Relaxed structures from a DFT study of interstitial H near the interface of HfO2/SiO2 on Si0.75Ge0.25(001) strained to Si

They can include metastable forms and reference structures, such as a clean host or a free molecule. Learned potentials proposed many of the starting structures, and made any amorphous part.

A periodic cell (Ge22H5Hf33O130Si100, charge -1), relaxed in r2SCAN:
290
Lattice="10.8885 0 0 0 10.8885 0 1.0626 -0.3853 38.1647" pbc="T T T"
O 2.842 2.762 0.057
O 8.311 8.131 0.107
Si 4.046 3.86 0.226
Si 9.475 9.269 0.204
Si 1.595 1.746 0.33
Si 1.997 7.058 0.3
Si 4.068 9.386 0.282
Si 7.205 6.98 0.405
Si 7.501 1.8 0.493
Si 9.141 3.569 0.487
Ge 2.827 0.054 1.543
Si 0.242 8.138 1.503
Si 8.512 0.048 1.638
Si 5.674 2.772 1.608
Si 3.068 5.503 1.639
Ge 5.588 8.181 1.632
Ge 8.304 5.39 1.733
Ge 0.068 2.754 1.764
Si 4.293 1.375 2.94
Ge 1.558 4.209 3.001
Si 9.807 6.79 2.967
Si 1.519 9.522 2.974
Ge 7.02 9.611 2.976
Si 6.915 4.089 3.133
Si 4.334 6.803 3.11
Si 9.767 1.291 3.175
Si 5.614 0.044 4.376
Ge 2.932 2.734 4.362
Si 8.344 2.711 4.427
Si 0.202 5.507 4.437
Si 2.911 8.198 4.371
Ge 8.402 8.158 4.357
Si 0.258 -0.045 4.474
Si 5.65 5.469 4.513
Si 1.587 1.369 5.81
Si 6.978 1.366 5.761
Si 4.26 4.103 5.788
Si 9.731 4.095 5.778
Si 7.036 6.827 5.827
Si 1.566 6.853 5.76
Si 9.74 9.521 5.782
Si 4.284 9.55 5.767
Si 2.968 0.043 7.17
Ge 8.359 0.003 7.151
Si 0.2 2.732 7.162
Ge 5.612 2.717 7.151
Ge 2.908 5.48 7.164
Si 8.407 5.47 7.173
Ge 11.069 8.149 7.178
Si 5.657 8.202 7.164
Si 9.729 1.381 8.545
Si 1.536 4.103 8.544
Ge 7.01 4.111 8.546
Si 4.317 6.829 8.541
Si 4.302 1.358 8.593
Si 9.719 6.799 8.604
Si 6.998 9.542 8.572
Ge 1.57 9.57 8.55
Si 11.038 0.007 9.922
Si 2.948 2.79 9.885
Si 5.634 5.472 9.924
Si 8.357 8.187 9.95
Si 5.722 0.056 9.961
Ge 8.319 2.667 9.983
Si 11.094 5.449 9.951
Ge 2.958 8.172 9.963
Si 1.565 1.395 11.144
Si 4.287 4.139 11.316
Si 9.697 4.099 11.267
Si 1.545 6.815 11.342
Si 6.984 6.821 11.292
Si 4.386 9.562 11.275
Si 9.677 9.562 11.366
Si 6.887 1.439 11.491
Ge 2.976 0.092 12.515
Ge 11.049 2.654 12.546
Si 2.971 5.525 12.698
Ge 8.357 5.47 12.689
Si 11.081 8.194 12.69
Si 8.294 0.013 12.768
Ge 5.675 8.181 12.751
Si 5.441 2.951 13.018
Ge 1.578 4.049 13.877
Si 1.657 9.587 13.885
H 4.469 3.917 13.952
Si 4.275 1.267 14.139
Si 9.764 1.294 14.06
Si 9.749 6.837 14.093
Si 7.061 4.126 14.208
Si 4.243 6.869 14.18
Ge 7.049 9.521 14.333
Si 2.632 2.472 15.241
Si 10.952 5.199 15.234
Si 0.544 0.168 15.304
Si 8.771 2.97 15.332
Si 3.263 8.72 15.351
Si 5.061 10.35 15.418
Si 5.872 5.755 15.453
Si 8.251 7.84 15.629
O 1.509 1.398 15.792
O 9.884 4.08 15.86
O 7.029 6.813 15.951
H 0.835 5.828 16.331
O 3.058 3.295 16.585
O 8.205 2.197 16.671
O 11.186 10.215 16.709
H 5.302 -0.112 16.83
O 2.469 8.604 16.831
O 5.126 5.389 16.871
O 8.916 8.087 17.129
Si 1.278 9.336 17.671
Si 2.599 3.37 18.122
O 6.479 3.53 18.083
Si 7.871 2.707 18.16
O 10.032 5.903 18.169
O 1.075 3.964 18.261
Si 5.316 4.638 18.268
Si 9.792 7.495 18.358
O 11.225 8.241 18.412
O 9.227 3.46 18.691
O 2.691 1.896 18.762
O 3.832 4.206 18.805
Si 10.506 4.483 18.804
O 1.971 10.246 18.829
O 7.474 1.479 19.118
O 5.944 5.567 19.451
Si 2.064 0.736 19.668
O 9.004 7.725 19.799
O 0.558 1.249 20.04
O 6.665 10.059 20.143
Si 7.532 0.536 20.407
O 10.728 4.738 20.385
O 9.121 0.231 20.628
O 2.914 0.55 21.034
Si 6.377 5.172 20.957
Si 10.393 1.014 21.211
O 7.822 4.523 21.255
Si 9.192 7.974 21.388
Hf 5.995 8.778 21.456
O 5.277 4.138 21.596
O 6.368 6.641 21.675
O 7.061 1.207 21.796
O 3.244 5.742 21.825
O 10.351 8.942 21.769
Hf 9.715 4.449 21.975
O 10.033 2.4 22.058
O 4.145 8.216 22.058
O 7.844 8.547 22.214
O 2.839 3.127 22.323
Si 3.88 4.347 22.345
O 9.323 6.566 22.25
O 1.543 7.683 22.313
O 11.059 0.27 22.495
Si 3.006 7.168 22.532
O 5.398 10.252 22.729
Hf 3.133 1.017 22.933
O 11.284 4.797 23.307
Hf 0.69 9.221 23.287
Hf 7.573 6.611 23.485
O 2.584 9.939 23.452
Hf 6.572 0.834 23.679
O 4.891 1.935 23.733
O 1.588 1.8 23.899
O 3.834 4.579 24.007
O 6.46 4.984 23.982
Hf 10.431 1.527 24.108
O 8.851 4.847 24.117
O 8.403 1.964 24.161
O 3.337 7.185 24.208
O 5.873 7.59 24.208
Hf 1.839 3.813 24.33
Hf 4.438 9.172 24.277
O 11.454 7.815 24.822
Hf 10.42 6.019 24.886
O 8.717 7.435 24.944
O 10.627 10.589 24.89
O 6.215 10.131 25.045
Hf 5.031 5.902 25.143
O 3.711 0.319 25.221
Hf 7.498 3.588 25.168
O 10.992 3.054 25.417
O 1.37 5.465 25.625
O 6.572 1.654 25.696
Hf 4.533 2.179 25.868
O 2.71 2.996 26.059
O 5.581 3.992 26.094
Hf 2.149 7.3 26.166
O 3.709 8.754 26.185
O 6.69 6.256 26.485
O 3.75 6.004 26.666
O 8.596 9.753 26.678
O 9.781 5.981 26.763
Hf 6.813 -0.258 26.907
Hf 8.29 7.569 26.936
Hf 10.516 10.404 26.944
O 1.449 0.758 27.006
O 1.275 9.104 27.025
O 7.989 3.74 27.062
Hf 3.016 10.457 27.058
O 9.918 1.435 27.192
Hf 0.933 2.698 27.312
O 4.685 0.878 27.508
O 6.483 8.806 27.711
Hf 6.502 4.898 28.049
O 1.938 6.888 28.228
O 9.966 7.93 28.174
O 7.259 1.118 28.344
O 10.383 3.898 28.355
Hf 8.87 2.48 28.533
O 2.232 3.776 28.475
O 4.895 3.659 28.62
Hf 3.373 5.455 28.651
O 8.017 6.155 28.704
Hf 9.949 5.839 28.904
O 5.217 6.376 29.004
O 2.766 9.704 29.024
O 10.612 10.318 29.029
Hf 0.826 8.495 29.134
Hf 5.59 1.865 29.358
O 0.916 1.852 29.502
Hf 5.755 8.315 29.542
O 7.292 3.452 29.558
O 5.403 10.474 29.818
O 3.719 1.493 30.047
O 11.061 6.92 30.267
O 9.271 1.865 30.427
Hf 2.348 2.955 30.355
O 2.894 5.097 30.536
O 7.372 8.189 30.518
Hf 10.892 0.474 30.739
Hf 3.599 10.348 30.676
O 9.53 4.651 30.886
O 4.394 8.456 31.042
O 0.91 9.345 31.042
O 5.841 2.49 31.391
Hf 7.92 3.228 31.55
O 1.938 0.839 31.753
O 1.044 3.67 31.806
Si 10.565 4.487 32.108
Si 7.701 8.387 32.088
O 3.492 3.364 32.223
O 7.062 4.915 32.218
O 9.162 7.824 32.349
Hf 11.155 7.853 32.3
O 9.871 0.078 32.429
O 2.382 7.195 32.412
O 7.454 9.934 32.46
Hf 2.502 5.167 32.616
Si 4.823 2.585 32.668
O 7.794 1.686 32.774
O 11.224 5.796 32.774
O 6.489 7.574 32.903
O 3.2 9.82 32.852
O 4.253 1.098 33.028
Si 8.398 0.229 33.075
Si 2.738 0.46 33.143
O 4.713 5.927 33.088
Hf 4.042 7.934 33.117
O 9.739 3.57 33.202
Si 6.363 5.921 33.238
O 5.432 3.304 33.997
O 11.181 8.711 34.083
O 1.912 0.765 34.457
O 2.431 5.175 34.574
O 7.174 5.821 34.648
O 8.249 0.047 34.696
Si 9.964 3.418 34.87
O 3.403 7.586 34.966
O 11.494 2.869 35.193
O 8.77 2.489 35.397
O 9.625 4.899 35.403
O 9.245 7.454 35.38
O 3.474 2.529 35.462
Si 5.102 2.783 35.529
Si 10.743 8.125 35.518
Si 1.943 1.948 35.582
Si 8.476 6.046 35.612
Si 2.426 6.425 35.601
Si 7.791 1.221 35.711
O 6.178 1.545 35.652
O 11.804 6.954 35.859
O 5.439 3.779 36.774
O 10.81 9.196 36.763
O 1.849 1.259 37.04
O 2.831 5.854 37.066
O 7.863 5.97 37.109
O 8.118 0.759 37.209
H 5.781 9.571 37.235
H 10.693 3.609 37.325
O 4.019 7.901 37.96

A periodic cell (Ge22H5Hf33O130Si100, charge -1), relaxed in r2SCAN:
290
Lattice="10.8885 0 0 0 10.8885 0 1.0626 -0.3853 38.1647" pbc="T T T"
O 2.847 2.78 0.052
O 8.319 8.146 0.097
Si 4.053 3.876 0.216
Si 9.481 9.284 0.193
Si 1.601 1.762 0.323
Si 2.004 7.074 0.292
Si 4.073 9.404 0.265
Si 7.211 6.996 0.392
Si 7.506 1.814 0.485
Si 9.145 3.583 0.475
Ge 2.833 0.07 1.531
Si 0.248 8.153 1.492
Si 8.519 0.063 1.628
Si 5.679 2.788 1.599
Si 3.076 5.52 1.63
Ge 5.594 8.198 1.613
Ge 8.309 5.405 1.72
Ge 0.072 2.771 1.753
Si 4.297 1.39 2.929
Ge 1.562 4.226 2.987
Si 9.811 6.805 2.953
Si 1.524 9.538 2.961
Ge 7.023 9.627 2.961
Si 6.919 4.108 3.121
Si 4.343 6.824 3.096
Si 9.771 1.308 3.163
Ge 2.934 2.751 4.348
Ge 8.404 8.173 4.34
Si 5.616 0.056 4.362
Si 8.347 2.729 4.414
Si 0.207 5.523 4.423
Si 2.918 8.215 4.356
Si 0.261 -0.03 4.459
Si 5.655 5.489 4.5
Si 6.976 1.386 5.741
Si 1.573 6.87 5.741
Si 1.589 1.382 5.793
Si 4.261 4.124 5.77
Si 9.736 4.112 5.765
Si 7.042 6.845 5.815
Si 9.743 9.535 5.764
Si 4.287 9.565 5.758
Ge 8.354 0.02 7.123
Si 0.209 2.749 7.146
Ge 5.608 2.734 7.132
Ge 2.912 5.501 7.147
Si 2.966 0.059 7.156
Si 8.413 5.487 7.159
Si 5.657 8.21 7.155
Ge 11.075 8.162 7.155
Si 9.735 1.386 8.513
Si 1.545 4.124 8.529
Ge 6.995 4.137 8.525
Si 4.314 6.839 8.539
Ge 1.573 9.58 8.533
Si 7.007 9.556 8.549
Si 4.289 1.389 8.579
Si 9.727 6.818 8.584
Si 5.671 0.031 9.923
Si 11.035 0.015 9.897
Ge 8.35 2.712 9.933
Si 2.939 2.814 9.891
Si 5.645 5.497 9.931
Si 11.104 5.467 9.931
Si 8.359 8.198 9.923
Ge 2.97 8.203 9.955
Si 1.545 1.407 11.126
Si 4.303 4.146 11.332
Si 9.706 4.128 11.255
Si 1.567 6.823 11.318
Si 6.955 6.898 11.277
Si 4.412 9.541 11.31
Si 9.69 9.559 11.34
Si 6.991 1.344 11.374
Ge 2.965 0.11 12.481
Ge 11.014 2.644 12.539
Ge 8.342 5.524 12.622
Si 5.645 2.745 12.719
Si 2.962 5.537 12.696
Si 11.097 8.2 12.674
Si 8.303 -0.036 12.791
Ge 5.523 8.033 12.82
Ge 1.524 4.062 13.846
Si 1.653 9.613 13.872
Si 4.278 1.349 14.054
Si 9.714 1.318 14.07
Si 6.985 4.149 14.053
Si 9.731 6.865 14.061
Ge 6.979 9.471 14.269
Si 3.871 6.646 14.608
Si 2.617 2.51 15.206
Si 10.887 5.206 15.207
Si 0.519 0.19 15.283
Si 8.646 3.011 15.278
Si 5.841 5.709 15.439
Si 3.259 8.807 15.378
Si 5.06 10.434 15.368
H 2.936 5.955 15.601
Si 8.212 7.843 15.596
O 1.546 1.385 15.736
O 9.765 4.115 15.785
O 7.024 6.758 15.857
H 0.731 5.798 16.341
O 8.008 2.327 16.626
O 3.062 3.286 16.569
O 11.134 10.28 16.706
H 5.316 -0.002 16.769
O 5.355 5.144 16.892
O 2.454 8.746 16.852
O 8.851 8.05 17.119
Si 1.22 9.397 17.674
Si 2.583 3.382 18.101
Si 7.863 2.655 18.193
O 1.058 3.975 18.222
O 10.003 5.898 18.192
Si 9.755 7.493 18.345
O 6.428 3.361 18.449
Si 5.339 4.552 18.36
O 11.179 8.257 18.36
O 9.232 3.431 18.649
O 2.66 1.907 18.746
O 3.801 4.222 18.802
Si 10.492 4.47 18.795
O 1.871 10.276 18.875
O 7.671 1.297 19.028
O 5.928 5.579 19.482
Si 2.026 0.775 19.68
O 9.002 7.739 19.805
O 11.419 1.313 20.063
O 6.698 10.011 20.143
Si 7.572 0.482 20.4
O 10.724 4.691 20.378
O 9.139 0.179 20.751
O 2.897 0.579 21.029
Si 6.39 5.153 20.975
Si 10.407 1.014 21.256
O 7.837 4.504 21.263
Si 9.203 7.97 21.395
Hf 6.013 8.744 21.456
O 5.287 4.119 21.611
O 7.031 1.22 21.733
O 6.385 6.619 21.699
O 3.261 5.733 21.834
O 10.365 8.93 21.794
Hf 9.729 4.444 21.986
O 10.043 2.393 22.109
O 4.159 8.204 22.065
O 9.333 6.554 22.246
O 7.858 8.532 22.231
O 2.831 3.13 22.334
O 1.559 7.672 22.323
Si 3.889 4.335 22.356
O 11.125 0.274 22.512
Si 3.021 7.158 22.541
O 5.43 10.23 22.715
Hf 3.116 1.016 22.933
O 11.299 4.805 23.314
Hf 0.71 9.214 23.298
Hf 7.591 6.603 23.497
O 2.609 9.931 23.451
Hf 6.576 0.84 23.636
O 4.887 1.92 23.712
O 1.598 1.807 23.933
O 3.849 4.564 24.019
O 6.474 4.975 23.99
Hf 10.443 1.524 24.136
O 8.866 4.843 24.125
O 8.408 1.947 24.154
O 3.354 7.175 24.216
O 5.89 7.585 24.218
Hf 1.848 3.818 24.342
Hf 4.459 9.169 24.272
O 11.473 7.809 24.833
Hf 10.436 6.015 24.897
O 10.64 10.576 24.895
O 8.739 7.433 24.951
O 6.225 10.142 25.028
Hf 5.046 5.898 25.149
O 3.714 0.322 25.223
Hf 7.508 3.578 25.171
O 10.993 3.065 25.428
O 1.384 5.464 25.639
O 6.572 1.658 25.675
Hf 4.538 2.178 25.854
O 2.719 2.999 26.073
O 5.593 3.989 26.105
Hf 2.168 7.301 26.173
O 3.724 8.758 26.183
O 6.705 6.256 26.488
O 3.768 6.004 26.673
O 8.606 9.75 26.674
O 9.793 5.978 26.773
Hf 6.826 -0.254 26.888
Hf 8.303 7.569 26.94
Hf 10.526 10.395 26.948
O 1.455 0.757 27.008
O 1.29 9.104 27.029
O 8.001 3.738 27.063
Hf 3.027 10.46 27.056
O 9.922 1.429 27.181
Hf 0.946 2.698 27.319
O 4.693 0.89 27.504
O 6.487 8.816 27.703
Hf 6.514 4.899 28.051
O 1.957 6.893 28.234
O 9.981 7.935 28.173
O 7.264 1.121 28.331
O 10.391 3.894 28.359
Hf 8.879 2.474 28.528
O 2.237 3.784 28.482
O 4.903 3.672 28.633
Hf 3.391 5.456 28.657
O 8.029 6.157 28.709
Hf 9.96 5.836 28.906
O 5.232 6.383 29.007
O 2.778 9.708 29.025
O 10.623 10.319 29.032
Hf 0.841 8.495 29.134
Hf 5.597 1.866 29.352
O 0.926 1.852 29.501
Hf 5.765 8.325 29.536
O 7.303 3.449 29.554
O 5.413 10.484 29.819
O 3.727 1.497 30.045
O 11.072 6.921 30.266
O 9.279 1.862 30.424
Hf 2.357 2.958 30.356
O 2.905 5.101 30.541
O 7.385 8.203 30.509
Hf 10.901 0.475 30.74
Hf 3.609 10.355 30.676
O 9.539 4.652 30.885
O 4.406 8.462 31.039
O 0.92 9.346 31.042
O 5.85 2.491 31.387
Hf 7.929 3.228 31.545
O 1.948 0.842 31.752
O 1.052 3.672 31.807
Si 10.573 4.489 32.106
Si 7.711 8.391 32.081
O 3.499 3.364 32.224
O 7.069 4.916 32.21
O 9.17 7.826 32.343
Hf 11.164 7.854 32.296
O 9.88 0.08 32.429
O 2.391 7.198 32.409
O 7.463 9.936 32.461
Hf 2.511 5.169 32.616
Si 4.833 2.586 32.663
O 7.802 1.689 32.773
O 11.231 5.798 32.774
O 6.498 7.575 32.891
O 3.209 9.823 32.852
O 4.263 1.099 33.026
Si 8.406 0.231 33.073
Si 2.748 0.462 33.142
O 4.722 5.929 33.085
Hf 4.052 7.937 33.11
O 9.745 3.573 33.199
Si 6.372 5.923 33.229
O 5.443 3.308 33.992
O 11.192 8.718 34.077
O 1.921 0.77 34.455
O 2.439 5.181 34.574
O 7.185 5.827 34.639
O 8.256 0.051 34.695
Si 9.971 3.423 34.865
O 3.413 7.593 34.962
O 11.501 2.875 35.187
O 8.776 2.495 35.396
O 9.633 4.906 35.397
O 9.255 7.462 35.372
O 3.482 2.537 35.456
Si 5.11 2.791 35.523
Si 10.752 8.134 35.511
Si 1.951 1.956 35.575
Si 8.486 6.053 35.602
Si 2.434 6.434 35.596
Si 7.797 1.227 35.706
O 6.184 1.552 35.65
O 11.813 6.965 35.857
O 5.446 3.79 36.765
O 10.817 9.21 36.753
O 1.856 1.269 37.034
O 2.839 5.865 37.062
O 7.87 5.982 37.099
O 8.122 0.766 37.206
H 5.78 9.59 37.216
H 10.698 3.623 37.314
O 4.021 7.919 37.95

A periodic cell (Ge22H5Hf33O130Si100, charge -1), relaxed in r2SCAN:
290
Lattice="10.8885 0 0 0 10.8885 0 1.0626 -0.3853 38.1647" pbc="T T T"
O 2.848 2.754 0.059
O 8.32 8.122 0.11
Si 4.051 3.853 0.227
Si 9.48 9.263 0.206
Si 1.6 1.739 0.329
Si 2.003 7.05 0.3
Si 4.077 9.376 0.282
Si 7.211 6.973 0.406
Si 7.505 1.793 0.493
Si 9.147 3.561 0.488
Ge 2.833 0.045 1.54
Si 0.25 8.13 1.503
Si 8.517 0.04 1.639
Si 5.679 2.764 1.611
Si 3.073 5.495 1.641
Ge 5.596 8.172 1.634
Ge 8.31 5.381 1.734
Ge 0.074 2.745 1.765
Si 4.299 1.363 2.941
Ge 1.565 4.197 3.002
Si 9.816 6.779 2.966
Si 1.528 9.512 2.973
Ge 7.027 9.601 2.977
Si 6.923 4.08 3.134
Si 4.343 6.794 3.112
Si 9.774 1.282 3.175
Si 5.619 0.028 4.377
Ge 2.94 2.722 4.364
Si 8.352 2.701 4.428
Si 0.211 5.496 4.438
Ge 8.412 8.148 4.355
Si 2.92 8.188 4.372
Si 5.658 5.459 4.516
Si 0.266 10.833 4.473
Si 1.597 1.353 5.811
Si 6.982 1.355 5.755
Si 4.268 4.092 5.789
Si 9.742 4.082 5.781
Si 1.578 6.84 5.76
Si 7.049 6.817 5.828
Si 4.293 9.534 5.775
Si 9.751 9.51 5.78
Ge 8.364 -0.005 7.14
Ge 5.616 2.699 7.149
Si 2.976 0.027 7.175
Si 0.215 2.72 7.165
Ge 2.92 5.47 7.169
Si 8.419 5.458 7.174
Ge 11.083 8.137 7.172
Si 5.666 8.178 7.174
Si 9.746 1.355 8.536
Ge 7.008 4.1 8.539
Si 4.303 1.355 8.6
Si 1.558 4.087 8.55
Si 4.329 6.805 8.563
Si 9.736 6.788 8.599
Ge 1.582 9.549 8.552
Si 7.015 9.527 8.565
Si 5.691 -0.001 9.949
Si 11.056 -0.007 9.917
Si 2.939 2.761 9.912
Si 11.115 5.438 9.944
Si 8.373 8.177 9.941
Ge 8.361 2.684 9.957
Si 5.645 5.437 9.953
Ge 2.988 8.178 9.976
Si 1.604 1.319 11.165
Si 9.722 4.104 11.273
Si 1.576 6.8 11.328
Si 7 6.817 11.279
Si 4.334 9.602 11.336
Si 7.002 1.322 11.407
Si 4.317 4.07 11.363
Si 9.714 9.53 11.357
Ge 11.067 2.62 12.507
Ge 3.139 0.286 12.653
Si 2.993 5.51 12.69
Ge 8.388 5.497 12.682
Ge 5.674 8.171 12.718
Si 11.141 8.197 12.694
Si 8.352 -0.038 12.806
Si 5.687 2.718 12.782
Ge 1.592 4.012 13.839
Si 1.722 9.646 13.802
Si 9.791 1.313 14.07
Si 7.05 4.12 14.115
Si 9.805 6.845 14.087
Si 4.25 6.884 14.179
Ge 7.035 9.479 14.32
Si 4.734 1.617 14.653
Si 10.983 5.181 15.216
Si 0.606 0.172 15.259
Si 2.694 2.517 15.26
Si 8.748 2.986 15.315
Si 3.253 8.75 15.322
Si 5.878 5.735 15.425
Si 5.089 10.319 15.479
Si 8.271 7.819 15.608
O 1.643 1.351 15.732
H 5.631 2.301 15.686
O 9.875 4.091 15.818
O 7.086 6.735 15.904
H 0.866 5.777 16.331
O 2.905 3.443 16.59
O 8.201 2.247 16.674
O 11.206 10.249 16.674
O 5.158 5.351 16.849
O 2.463 8.615 16.804
H 5.428 10.459 16.93
O 8.889 8.103 17.123
Si 1.281 9.361 17.643
Si 2.56 3.428 18.148
Si 7.874 2.724 18.174
O 6.475 3.531 18.162
O 10.015 5.938 18.162
O 1.048 4.011 18.348
Si 5.315 4.648 18.277
Si 9.778 7.53 18.352
O 11.21 8.281 18.388
O 2.672 1.93 18.733
O 9.216 3.493 18.713
O 3.825 4.234 18.809
Si 10.474 4.535 18.842
O 1.979 10.27 18.801
O 7.513 1.463 19.101
O 5.926 5.607 19.447
Si 2.06 0.76 19.641
O 9.003 7.758 19.802
O 11.438 1.255 20.021
O 6.662 10.068 20.139
Si 7.536 0.539 20.404
O 10.677 4.821 20.416
O 9.12 0.228 20.65
O 2.913 0.58 21.007
Si 6.358 5.194 20.952
Si 10.397 1.023 21.205
O 7.797 4.537 21.256
Si 9.176 7.99 21.395
Hf 5.981 8.792 21.449
O 5.257 4.158 21.585
O 6.351 6.658 21.68
O 7.052 1.223 21.783
O 3.225 5.76 21.823
O 10.33 8.958 21.796
O 10.034 2.412 22.047
Hf 9.68 4.458 21.996
O 4.133 8.231 22.062
O 7.825 8.564 22.216
O 2.821 3.145 22.313
Si 3.863 4.365 22.338
O 9.298 6.582 22.258
O 1.531 7.702 22.315
O 11.08 0.289 22.486
Si 2.993 7.184 22.534
O 5.387 10.267 22.723
Hf 3.12 1.033 22.91
O 11.267 4.808 23.315
Hf 0.683 9.239 23.293
O 2.581 9.96 23.445
Hf 7.555 6.63 23.491
Hf 6.561 0.849 23.667
O 4.875 1.942 23.724
O 1.586 1.816 23.901
O 3.821 4.591 24.001
O 6.447 4.996 23.981
Hf 10.428 1.542 24.1
O 8.837 4.864 24.121
O 8.398 1.983 24.151
O 3.323 7.198 24.21
O 5.858 7.604 24.217
Hf 1.828 3.828 24.33
Hf 4.428 9.19 24.277
O 11.446 7.831 24.827
Hf 10.41 6.036 24.886
O 8.707 7.451 24.948
O 10.619 10.606 24.886
O 6.213 10.144 25.035
Hf 5.018 5.911 25.143
O 3.708 0.323 25.228
Hf 7.485 3.599 25.169
O 10.983 3.061 25.417
O 1.358 5.477 25.628
O 6.562 1.667 25.685
Hf 4.52 2.186 25.861
O 2.702 3.009 26.059
O 5.568 4 26.094
Hf 2.141 7.312 26.168
O 3.701 8.764 26.186
O 6.682 6.263 26.485
O 3.74 6.012 26.667
O 8.592 9.764 26.678
O 9.771 5.991 26.764
Hf 6.809 -0.248 26.898
Hf 8.281 7.578 26.939
Hf 10.511 10.416 26.942
O 1.445 0.767 27.006
O 1.268 9.114 27.029
O 7.979 3.748 27.063
Hf 3.011 10.465 27.063
O 9.913 1.444 27.195
Hf 0.926 2.707 27.311
O 4.679 0.893 27.509
O 6.477 8.818 27.708
Hf 6.494 4.907 28.049
O 1.931 6.899 28.23
O 9.957 7.936 28.179
O 7.252 1.129 28.337
O 10.376 3.906 28.354
Hf 8.863 2.489 28.532
O 2.224 3.786 28.476
O 4.888 3.671 28.625
Hf 3.366 5.465 28.652
O 8.007 6.162 28.707
Hf 9.94 5.846 28.905
O 5.209 6.387 29.003
O 2.759 9.712 29.028
O 10.606 10.326 29.027
Hf 0.817 8.502 29.135
Hf 5.584 1.874 29.354
O 0.911 1.859 29.503
Hf 5.751 8.325 29.541
O 7.285 3.459 29.559
O 5.399 10.481 29.817
O 3.714 1.499 30.047
O 11.055 6.925 30.268
O 9.264 1.869 30.426
Hf 2.344 2.961 30.354
O 2.89 5.104 30.538
O 7.368 8.196 30.518
Hf 10.886 0.48 30.738
Hf 3.597 10.356 30.678
O 9.524 4.654 30.888
O 4.393 8.463 31.043
O 0.898 9.349 31.043
O 5.837 2.494 31.39
Hf 7.915 3.231 31.55
O 1.933 0.842 31.753
O 1.04 3.674 31.806
Si 10.561 4.49 32.108
Si 7.696 8.392 32.088
O 3.488 3.367 32.224
O 7.059 4.918 32.22
Hf 11.15 7.856 32.3
O 9.867 0.083 32.428
O 2.378 7.199 32.412
O 9.157 7.829 32.351
O 7.449 9.939 32.459
Hf 2.498 5.17 32.616
Si 4.819 2.587 32.667
O 7.789 1.691 32.777
O 11.219 5.799 32.775
O 6.486 7.578 32.904
O 3.195 9.823 32.853
O 4.248 1.1 33.025
Si 8.393 0.233 33.074
Si 2.733 0.462 33.143
O 4.711 5.93 33.089
Hf 4.038 7.937 33.116
O 9.737 3.571 33.204
Si 6.361 5.925 33.24
O 5.43 3.304 33.998
O 11.18 8.711 34.086
O 1.909 0.767 34.458
O 2.429 5.175 34.574
O 8.248 0.047 34.695
O 7.172 5.825 34.65
Si 9.963 3.418 34.87
O 3.401 7.588 34.968
O 11.493 2.87 35.195
O 8.77 2.488 35.399
O 9.624 4.899 35.403
O 9.245 7.454 35.383
O 3.474 2.529 35.464
Si 5.102 2.782 35.53
Si 10.743 8.123 35.52
Si 1.942 1.948 35.583
Si 8.475 6.046 35.612
Si 2.425 6.425 35.601
Si 7.791 1.22 35.711
O 6.178 1.545 35.653
O 11.804 6.953 35.863
O 5.441 3.776 36.776
O 10.812 9.194 36.766
O 1.851 1.257 37.04
O 2.833 5.851 37.065
O 7.865 5.966 37.111
O 8.119 0.755 37.21
H 5.791 9.56 37.235
H 10.697 3.604 37.327
O 4.028 7.891 37.961
